Crystal  Space group  System  Method  Remark  Result  experimental value
β-YF3  -  temperature: 300  Boltzmann equation in the hybrid HSE06  relaxed again to a c axis 6% longer than its try's  HSE06-BTE ⟨κl⟩ at room temperature 4.02 W m⁻¹ K⁻¹; HSE06 Boltzmann-transport lattice thermal conductivity κl along the poorest-conducting direction at room temperature 2.86 W m⁻¹ K⁻¹; lattice thermal conductivity anisotropy ratio κ_max/κ_min at room temperature (BTE, HSE06) 1.73; HSE06 mean relative line width of the phonon modes at room temperature from the Peierls-Boltzmann equation 3.20 %; relative coherence contribution to the lattice thermal conductivity at room temperature (BTE, HSE06) 12.95 %  -
antifluorite Mg2C  -  temperature: 300  Boltzmann equation in the hybrid HSE06  -  HSE06-BTE ⟨κl⟩ at room temperature 31.49 W m⁻¹ K⁻¹; HSE06 Boltzmann-transport lattice thermal conductivity κl along the poorest-conducting direction at room temperature 31.49 W m⁻¹ K⁻¹; lattice thermal conductivity anisotropy ratio κ_max/κ_min at room temperature (BTE, HSE06) 1.00; HSE06 mean relative line width of the phonon modes at room temperature from the Peierls-Boltzmann equation 2.63 %  -
Ag2CdSnSeS3  Pc  temperature: 300  Boltzmann equation in the hybrid HSE06  -  HSE06-BTE ⟨κl⟩ at room temperature 1.07 W m⁻¹ K⁻¹; HSE06 Boltzmann-transport lattice thermal conductivity κl along the poorest-conducting direction at room temperature 1.01 W m⁻¹ K⁻¹; lattice thermal conductivity anisotropy ratio κ_max/κ_min at room temperature (BTE, HSE06) 1.13; HSE06 mean relative line width of the phonon modes at room temperature from the Peierls-Boltzmann equation 4.46 %; relative coherence contribution to the lattice thermal conductivity at room temperature (BTE, HSE06) 9.93 %  -
Mg3IrO6  R-3, rhombohedral  temperature: 300  Boltzmann equation in the hybrid HSE06  without scattering by spins  HSE06-BTE ⟨κl⟩ at room temperature 4.31 W m⁻¹ K⁻¹; HSE06 Boltzmann-transport lattice thermal conductivity κl along the poorest-conducting direction at room temperature 4.16 W m⁻¹ K⁻¹; lattice thermal conductivity anisotropy ratio κ_max/κ_min at room temperature (BTE, HSE06) 1.05  -
CdO  Fm-3m, cubic  temperature: 300  Boltzmann equation in the hybrid HSE06  -  HSE06-BTE ⟨κl⟩ at room temperature 9.77 W m⁻¹ K⁻¹; HSE06 Boltzmann-transport lattice thermal conductivity κl along the poorest-conducting direction at room temperature 9.77 W m⁻¹ K⁻¹; lattice thermal conductivity anisotropy ratio κ_max/κ_min at room temperature (BTE, HSE06) 1.00; HSE06 mean relative line width of the phonon modes at room temperature from the Peierls-Boltzmann equation 6.33 %; relative coherence contribution to the lattice thermal conductivity at room temperature (BTE, HSE06) 2.48 %  -
Na2Zn2O3  P43212  temperature: 300  Boltzmann equation in the hybrid HSE06  -  HSE06-BTE ⟨κl⟩ at room temperature 4.08 W m⁻¹ K⁻¹; HSE06 Boltzmann-transport lattice thermal conductivity κl along the poorest-conducting direction at room temperature 4.00 W m⁻¹ K⁻¹; lattice thermal conductivity anisotropy ratio κ_max/κ_min at room temperature (BTE, HSE06) 1.03; HSE06 mean relative line width of the phonon modes at room temperature from the Peierls-Boltzmann equation 3.30 %; relative coherence contribution to the lattice thermal conductivity at room temperature (BTE, HSE06) 16.00 %  -
NdCuOTe  P4/nmm, tetragonal  temperature: 300  Boltzmann equation in the hybrid HSE06  -  HSE06-BTE ⟨κl⟩ at room temperature 1.77 W m⁻¹ K⁻¹; HSE06 Boltzmann-transport lattice thermal conductivity κl along the poorest-conducting direction at room temperature 0.75 W m⁻¹ K⁻¹; lattice thermal conductivity anisotropy ratio κ_max/κ_min at room temperature (BTE, HSE06) 3.05; HSE06 mean relative line width of the phonon modes at room temperature from the Peierls-Boltzmann equation 6.37 %; relative coherence contribution to the lattice thermal conductivity at room temperature (BTE, HSE06) 7.60 %  -
pyrite-type SiN2  -  temperature: 300  Boltzmann equation in the hybrid HSE06  -  HSE06-BTE ⟨κl⟩ at room temperature 239.00 W m⁻¹ K⁻¹; HSE06 Boltzmann-transport lattice thermal conductivity κl along the poorest-conducting direction at room temperature 239.00 W m⁻¹ K⁻¹; lattice thermal conductivity anisotropy ratio κ_max/κ_min at room temperature (BTE, HSE06) 1.00; HSE06 mean relative line width of the phonon modes at room temperature from the Peierls-Boltzmann equation 0.13 %; relative coherence contribution to the lattice thermal conductivity at room temperature (BTE, HSE06) 0.40 %  -
GeSe2  R-3m  temperature: 300  Boltzmann equation in the hybrid HSE06+D3  k-mesh untested  HSE06-BTE ⟨κl⟩ at room temperature 5.92 W m⁻¹ K⁻¹  -
B20 RuGe  P213  temperature: 300  Boltzmann equation in the hybrid HSE06  -  HSE06-BTE ⟨κl⟩ at room temperature 11.69 W m⁻¹ K⁻¹; HSE06 Boltzmann-transport lattice thermal conductivity κl along the poorest-conducting direction at room temperature 11.69 W m⁻¹ K⁻¹; lattice thermal conductivity anisotropy ratio κ_max/κ_min at room temperature (BTE, HSE06) 1.00; HSE06 mean relative line width of the phonon modes at room temperature from the Peierls-Boltzmann equation 0.53 %; relative coherence contribution to the lattice thermal conductivity at room temperature (BTE, HSE06) 1.30 %  -
chalcopyrite CuGaTe2  I-42d, tetragonal  temperature: 300  Boltzmann equation in the hybrid HSE06  -  HSE06-BTE ⟨κl⟩ at room temperature 9.89 W m⁻¹ K⁻¹; HSE06 Boltzmann-transport lattice thermal conductivity κl along the poorest-conducting direction at room temperature 9.74 W m⁻¹ K⁻¹; lattice thermal conductivity anisotropy ratio κ_max/κ_min at room temperature (BTE, HSE06) 1.05; HSE06 mean relative line width of the phonon modes at room temperature from the Peierls-Boltzmann equation 1.07 %; relative coherence contribution to the lattice thermal conductivity at room temperature (BTE, HSE06) 1.29 %  thermal conductivity = 0.064 W/(cm K), or 6.4 W/(m K) (chalcopyrite)
CuTaS3  Pnma, orthorhombic  temperature: 300  Boltzmann equation in the hybrid HSE06  -  HSE06-BTE ⟨κl⟩ at room temperature 7.02 W m⁻¹ K⁻¹; HSE06 Boltzmann-transport lattice thermal conductivity κl along the poorest-conducting direction at room temperature 3.42 W m⁻¹ K⁻¹; lattice thermal conductivity anisotropy ratio κ_max/κ_min at room temperature (BTE, HSE06) 4.11; HSE06 mean relative line width of the phonon modes at room temperature from the Peierls-Boltzmann equation 1.77 %; relative coherence contribution to the lattice thermal conductivity at room temperature (BTE, HSE06) 1.32 %  -
NdCuO2  R-3m, rhombohedral  temperature: 300  Boltzmann equation in the hybrid HSE06  -  HSE06-BTE ⟨κl⟩ at room temperature 18.40 W m⁻¹ K⁻¹; HSE06 Boltzmann-transport lattice thermal conductivity κl along the poorest-conducting direction at room temperature 16.97 W m⁻¹ K⁻¹; lattice thermal conductivity anisotropy ratio κ_max/κ_min at room temperature (BTE, HSE06) 1.25; HSE06 mean relative line width of the phonon modes at room temperature from the Peierls-Boltzmann equation 2.47 %; relative coherence contribution to the lattice thermal conductivity at room temperature (BTE, HSE06) 0.74 %  -
Ba3Lu4O9  R3, rhombohedral  temperature: 300  Boltzmann equation in the hybrid HSE06  -  HSE06-BTE ⟨κl⟩ at room temperature 1.45 W m⁻¹ K⁻¹; HSE06 Boltzmann-transport lattice thermal conductivity κl along the poorest-conducting direction at room temperature 1.42 W m⁻¹ K⁻¹; lattice thermal conductivity anisotropy ratio κ_max/κ_min at room temperature (BTE, HSE06) 1.07; HSE06 mean relative line width of the phonon modes at room temperature from the Peierls-Boltzmann equation 6.78 %; relative coherence contribution to the lattice thermal conductivity at room temperature (BTE, HSE06) 35.58 %  -
Ga2GeO5  Pnnm, orthorhombic  temperature: 300  Boltzmann equation in the hybrid HSE06  -  HSE06-BTE ⟨κl⟩ at room temperature 4.29 W m⁻¹ K⁻¹; HSE06 Boltzmann-transport lattice thermal conductivity κl along the poorest-conducting direction at room temperature 3.13 W m⁻¹ K⁻¹; lattice thermal conductivity anisotropy ratio κ_max/κ_min at room temperature (BTE, HSE06) 1.73; HSE06 mean relative line width of the phonon modes at room temperature from the Peierls-Boltzmann equation 3.20 %; relative coherence contribution to the lattice thermal conductivity at room temperature (BTE, HSE06) 13.41 %  -
alpha-GaPO4  -  temperature: 300  Boltzmann equation in the hybrid HSE06  -  HSE06-BTE ⟨κl⟩ at room temperature 2.62 W m⁻¹ K⁻¹; HSE06 Boltzmann-transport lattice thermal conductivity κl along the poorest-conducting direction at room temperature 2.14 W m⁻¹ K⁻¹; lattice thermal conductivity anisotropy ratio κ_max/κ_min at room temperature (BTE, HSE06) 1.68; HSE06 mean relative line width of the phonon modes at room temperature from the Peierls-Boltzmann equation 3.68 %; relative coherence contribution to the lattice thermal conductivity at room temperature (BTE, HSE06) 15.46 %  -
MgGeAs2  I-42d, tetragonal  temperature: 300  Boltzmann equation in the hybrid HSE06  -  HSE06-BTE ⟨κl⟩ at room temperature 15.74 W m⁻¹ K⁻¹; HSE06 Boltzmann-transport lattice thermal conductivity κl along the poorest-conducting direction at room temperature 15.04 W m⁻¹ K⁻¹; lattice thermal conductivity anisotropy ratio κ_max/κ_min at room temperature (BTE, HSE06) 1.14; HSE06 mean relative line width of the phonon modes at room temperature from the Peierls-Boltzmann equation 0.61 %; relative coherence contribution to the lattice thermal conductivity at room temperature (BTE, HSE06) 1.02 %  -
ordered InAs0.25P0.75  Amm2, orthorhombic  temperature: 300  Boltzmann equation in the hybrid HSE06  -  HSE06-BTE ⟨κl⟩ at room temperature 41.22 W m⁻¹ K⁻¹; HSE06 Boltzmann-transport lattice thermal conductivity κl along the poorest-conducting direction at room temperature 39.28 W m⁻¹ K⁻¹; lattice thermal conductivity anisotropy ratio κ_max/κ_min at room temperature (BTE, HSE06) 1.12; HSE06 mean relative line width of the phonon modes at room temperature from the Peierls-Boltzmann equation 0.58 %; relative coherence contribution to the lattice thermal conductivity at room temperature (BTE, HSE06) 0.19 %  -
BaTa2O3(PO4)2  R-3c, rhombohedral  temperature: 300  Boltzmann equation in the hybrid HSE06  -  HSE06-BTE ⟨κl⟩ at room temperature 1.24 W m⁻¹ K⁻¹; HSE06 Boltzmann-transport lattice thermal conductivity κl along the poorest-conducting direction at room temperature 0.91 W m⁻¹ K⁻¹; lattice thermal conductivity anisotropy ratio κ_max/κ_min at room temperature (BTE, HSE06) 1.55; HSE06 mean relative line width of the phonon modes at room temperature from the Peierls-Boltzmann equation 5.42 %; relative coherence contribution to the lattice thermal conductivity at room temperature (BTE, HSE06) 35.89 %  -
ErBiO3  Pnma, orthorhombic  temperature: 300  Boltzmann equation in the hybrid HSE06  -  HSE06-BTE ⟨κl⟩ at room temperature 4.88 W m⁻¹ K⁻¹; HSE06 Boltzmann-transport lattice thermal conductivity κl along the poorest-conducting direction at room temperature 4.62 W m⁻¹ K⁻¹; lattice thermal conductivity anisotropy ratio κ_max/κ_min at room temperature (BTE, HSE06) 1.14; HSE06 mean relative line width of the phonon modes at room temperature from the Peierls-Boltzmann equation 2.43 %; relative coherence contribution to the lattice thermal conductivity at room temperature (BTE, HSE06) 7.61 %  -
Cu2CoSiO5  C2/m, monoclinic  temperature: 300  Boltzmann equation in the hybrid HSE06  without scattering by spins  HSE06-BTE ⟨κl⟩ at room temperature 2.92 W m⁻¹ K⁻¹; HSE06 Boltzmann-transport lattice thermal conductivity κl along the poorest-conducting direction at room temperature 1.69 W m⁻¹ K⁻¹; lattice thermal conductivity anisotropy ratio κ_max/κ_min at room temperature (BTE, HSE06) 2.53  -
Hg2SiSe4  I-42m, tetragonal  temperature: 300  Boltzmann equation in the hybrid HSE06  -  HSE06-BTE ⟨κl⟩ at room temperature 1.01 W m⁻¹ K⁻¹; HSE06 Boltzmann-transport lattice thermal conductivity κl along the poorest-conducting direction at room temperature 0.98 W m⁻¹ K⁻¹; lattice thermal conductivity anisotropy ratio κ_max/κ_min at room temperature (BTE, HSE06) 1.11; HSE06 mean relative line width of the phonon modes at room temperature from the Peierls-Boltzmann equation 4.84 %; relative coherence contribution to the lattice thermal conductivity at room temperature (BTE, HSE06) 7.62 %  -
ordered Hg0.75Cd0.25Te  P-43m, cubic  temperature: 300  Boltzmann equation in the hybrid HSE06  k-mesh untested  HSE06-BTE ⟨κl⟩ at room temperature 1.11 W m⁻¹ K⁻¹; HSE06 Boltzmann-transport lattice thermal conductivity κl along the poorest-conducting direction at room temperature 1.11 W m⁻¹ K⁻¹; lattice thermal conductivity anisotropy ratio κ_max/κ_min at room temperature (BTE, HSE06) 1.00  -
CdIn4As4Se  R3m, rhombohedral  temperature: 300  Boltzmann equation in the hybrid HSE06  k-mesh untested  HSE06-BTE ⟨κl⟩ at room temperature 10.93 W m⁻¹ K⁻¹; HSE06 Boltzmann-transport lattice thermal conductivity κl along the poorest-conducting direction at room temperature 8.95 W m⁻¹ K⁻¹; lattice thermal conductivity anisotropy ratio κ_max/κ_min at room temperature (BTE, HSE06) 1.33  -